GGA-PBEsol predicts that rhombohedral Ca$_{4}$N$_{2}$HBr [R$\bar{3}$m, no. 166] has a formation energy of -1.2 eV per atom.
r2SCAN meta-GGA predicts that ScHfTi5Nb [Amm2] has a formation energy of 0.1 eV per atom.
GGA-PBEsol predicts that rhombohedral InCuS [R$\bar{3}$m, no. 166] has a formation energy of 0.0 eV per atom.
PET-MAD-S 1.6 (machine-learned potential) predicts that rhombohedral SbTlF$_{6}$ [R$\bar{3}$, no. 148] has a formation energy of -2.5 eV per atom.
PET-OMat-S (machine-learned potential) gives MgY2Ni4Sn3 [P-4m2] a formation energy of -0.5 eV per atom.
PET-OMAD-S (machine-learned potential) gives tetragonal MgNa$_{2}$SnS$_{4}$ [P$\bar{4}$2m, no. 111] a formation energy of -1.0 eV per atom.
r2SCAN meta-GGA predicts that tetragonal WPdNi$_{6}$ [P4/mmm, no. 123] has a formation energy of 0.0 eV per atom.
PET-MAD-S 1.6+D3(BJ) (machine-learned potential) predicts that orthorhombic ScNbF$_{8}$ [Amm2, no. 38] has a formation energy of -3.6 eV per atom.
r2SCAN+rVV10 gives trigonal CrPtF$_{6}$ [P$\bar{3}$1c, no. 163] (remark: doubtful: it includes the strain energy of another functional's geometry) a formation energy of -2.2 eV per atom.
DFT-LDA gives Ge5S3Te2 [Immm] a formation energy of -0.2 eV per atom.
r2SCAN meta-GGA predicts that orthorhombic NaIn$_{2}$I$_{3}$ [Immm, no. 71] has a formation energy of -0.9 eV per atom.
OFR2 gives trigonal In$_{6}$P$_{3}$AsSb$_{2}$ [P3m1, no. 156] a formation energy of -0.2 eV per atom.
r2SCAN+SOC gives orthorhombic V$_{3}$BC$_{3}$ [Imm2, no. 44] (remark: doubtful: it includes the strain energy of another functional's geometry) a formation energy of -0.1 eV per atom.
MACE-MPA-0 (machine-learned potential) predicts that In4AlP2As3 [R3m] has a formation energy of -0.3 eV per atom.
r2SCAN meta-GGA predicts that tetragonal HgPt$_{5}$Pd$_{2}$ [I4/mmm, no. 139] has a formation energy of 0.0 eV per atom.
r2SCAN meta-GGA predicts that tetragonal Ba$_{2}$CuWO$_{6}$ [I4/mmm, no. 139] has a formation energy of -2.5 eV per atom.
RPA@r2SCAN gives hexagonal lithium peroxide [P6$_{3}$/mmc, no. 194] (started as P63/mmc) a formation energy of -1.6 eV per atom. As measured, LiO (P63/mmc) has a formation enthalpy of -151.7 kcal/mol for Li2O2 (298 K).
SevenNet-l3i5 (machine-learned potential) predicts that ZnPb3S3Se [R3m] has a formation energy of -0.5 eV per atom.
DFT-LDA predicts that NbVNi4 [Pmmn] has a formation energy of -0.3 eV per atom.
r2SCAN meta-GGA predicts that orthorhombic V$_{2}$Al [Cmcm, no. 63] has a formation energy of -0.2 eV per atom.
BLYP gives orthorhombic FePd$_{2}$PtNi$_{4}$ [Pmmm, no. 47] (remark: doubtful: it includes the strain energy of another functional's geometry) a formation energy of 0.0 eV per atom.
GGA-PBEsol predicts that cubic MnZnSc$_{4}$Se$_{8}$ [F$\bar{4}$3m, no. 216] has a formation energy of -1.4 eV per atom.
MACE-MPA-0 (machine-learned potential) predicts that orthorhombic Co$_{4}$CuNiAl$_{2}$ [Cmmm, no. 65] has a formation energy of -0.2 eV per atom.
vdW-DF-cx gives MnIr2Al3 [P4/mmm] (remark: doubtful: it includes the strain energy of another functional's geometry) a formation energy of -0.7 eV per atom.